DFT results

At the Boltzmann equation in r2SCAN+rVV10 level, monoclinic Nb2 Si1 Te4 in P2₁/c (temperature: 300) shows a mean lattice thermal conductivity at 300 K by the Boltzmann equation in r2SCAN of 12.28 W/(m K), a lattice thermal conductivity in its worst direction at 300 K by the Boltzmann equation in r2SCAN of 1.42 W/(m K), a ratio of the lattice thermal conductivity in r2SCAN with dispersion forces at 300 K in the best direction to that in the worst of 12.8, a mean width of the phonons, as a share of their frequency, in r2SCAN with dispersion forces at 300 K of 0.8 % and a share of the lattice thermal conductivity that is tunnelling between modes at 300 K by the Boltzmann equation in r2SCAN of 1.00 %.
At the r²SCAN level, LiNbSiO5 in Pnma shows a net moment of 0.00 μB/atom.
According to r²SCAN, trigonal Ba6 Gd2 O18 Te3 in P3̄ has a volume of 15.7 Å³/atom.
According to Boltzmann equation in r2SCAN, tetragonal Al2 N4 Si1 Zn1 in I4̄2m (temperature: 300, grain: 20) has a mean lattice thermal conductivity at 300 K by the Boltzmann equation in r2SCAN of 70.57 W/(m K), a lattice thermal conductivity in its worst direction at 300 K by the Boltzmann equation in r2SCAN of 69.64 W/(m K), a ratio of the best direction's lattice thermal conductivity to the worst's at 300 K by the Boltzmann equation in r2SCAN of 1.04, a mean width of the phonons, as a share of their frequency, at 300 K by the Boltzmann equation in r2SCAN of 0.41 %, a share of the lattice thermal conductivity that is tunnelling between modes at 300 K by the Boltzmann equation in r2SCAN of 0.24 % and a mean lattice thermal conductivity in r2SCAN at 300 K in grains of 20 nm of 11.3 W/(m K).